Simulation summary

- RaMn2Sb2 (radium manganese antimonide) (No. 164): r2SCAN highest magnetic moment on any atom 4.30 μ_B, magnetisation μ_0M 0.00 T, energy by which FM order is favored over the best competing order -187 meV per magnetic atom
- MnSn2O6 (manganese tin oxide) (No. 136): r2SCAN highest magnetic moment on any atom 2.55 μ_B, magnetisation μ_0M 0.35 T, energy by which FM order is favored over the best competing order 3 meV per magnetic atom
- Ba2GdCu3O6 (barium gadolinium copper oxide) (No. 123): r²SCAN+U highest magnetic moment on any atom 6.89 μ_B, magnetisation μ_0M 0.00 T, energy by which FM order is favored over the best competing order -116 meV per magnetic atom
- Ta2Cr2C3 (tantalum chromium carbide) (No. 166): r2SCAN highest magnetic moment on any atom 1.99 μ_B, magnetisation μ_0M 0.00 T, modulus of the electron spin polarization P(E_F) 0.00 %, energy by which FM order is favored over the best competing order -129 meV per magnetic atom
- GdMo2SbO9 (No. 15): r²SCAN+U (remark: the magnetic order is undecided) highest magnetic moment on any atom 6.89 μ_B, magnetisation μ_0M 0.39 T, energy by which FM order is favored over the best competing order 0.0 meV per magnetic atom
- Ba2VO4 (barium vanadium oxide) (No. 14): r²SCAN+U (remark: the magnetic order is undecided) highest magnetic moment on any atom 0.69 μ_B, magnetisation μ_0M 0.00 T, energy by which FM order is favored over the best competing order -0.2 meV per magnetic atom
- Eu5Nb4O15 (europium niobium oxide) (No. 164): r2SCAN (remark: the magnetic order is undecided) highest magnetic moment on any atom 6.73 μ_B, magnetisation μ_0M 0.26 T, modulus of the electron spin polarization P(E_F) 49 %, energy by which FM order is favored over the best competing order -1 meV per magnetic atom
- Co2Ge (cobalt germanide) (No. 62): r2SCAN (remark: the magnetic order is undecided) highest magnetic moment on any atom 1.21 μ_B, magnetisation μ_0M 0.58 T, modulus of the electron spin polarization P(E_F) 44 %, energy by which FM order is favored over the best competing order 3 meV per magnetic atom
- Ti-Ni compound TiNi (No. 139): r2SCAN highest magnetic moment on any atom 0.96 μ_B, magnetisation μ_0M 0.00 T, modulus of the electron spin polarization P(E_F) 0.00 %, energy by which FM order is favored over the best competing order -17 meV per magnetic atom
- Mn-Ga compound Mn5Ga3 (No. 65): r2SCAN highest magnetic moment on any atom 3.56 μ_B, magnetisation μ_0M 0.00 T, modulus of the electron spin polarization P(E_F) 0.00 %, energy by which FM order is favored over the best competing order -60 meV per magnetic atom
- KNiPO4 (No. 33): r²SCAN+U highest magnetic moment on any atom 1.69 μ_B, magnetisation μ_0M 0.00 T, energy by which FM order is favored over the best competing order -6 meV per magnetic atom
- Fe6Ge2B (No. 189): r2SCAN highest magnetic moment on any atom 2.51 μ_B, magnetisation μ_0M 1.56 T, modulus of the electron spin polarization P(E_F) 72.1 %, energy by which FM order is favored over the best competing order 38 meV per magnetic atom